{"formula": "amorphous SiO2 with 4.1 OH per nm²", "case": "etch step (*O)SiF3 + CH2F2(g) → *OCH2F + SiF4(g) (CH2F2 breaking the last Si-O back bond; once the site has reacted with 2 HF), at the Si that starts bonded to F at 1.56, F at 1.57, F at 1.57 and O at 1.60 Å, whose 1.60 Å bond breaks, 1.45 nm² cell", "xc": "r2SCAN+rVV10", "remark": "not checked against measurements; a better way to the gas may need less; one patch of a glass that a learned potential made; one site of one small amorphous model; the surface is metastable, as it has a lower form", "energy required to desorb the volatile reaction product [eV]": 0.42}
{"formula": "interstitial chlorine in low-density amorphous InGaZnO4 (5.53 g/cm³)", "case": "at a site where it rests at charge -1 as a chloride ion, with Cl bonded to Ga at 2.37 Å, Zn at 2.43 Å, Fermi level at the conduction band minimum, against ½Cl2", "xc": "HSE06 (relaxed in HSE06)", "remark": "a learned potential made the glass; not checked against measurements; one site in one model", "formation energy in charge state -1 [eV]": -0.90}